* wurtzite gallium nitride [P6_3mc, #186], complex formed by phosphorus substituting for nitrogen and phosphorus substituting for nitrogen (P_N–P_N), charge +1, spin 1/2, about Cs symmetry, nucleus: Ga with 4 N at 1.93 to 1.95 Å, 5.04 Å from the atom with the most spin, mean of 2 alike: PBEsol on HSE06 geometries (remark: this charge is never the stable one) quadrupole coupling eQVzz/h of ⁶⁹Ga -5.22 MHz, net spin on the atom (in its Voronoi cell) 0.005 electrons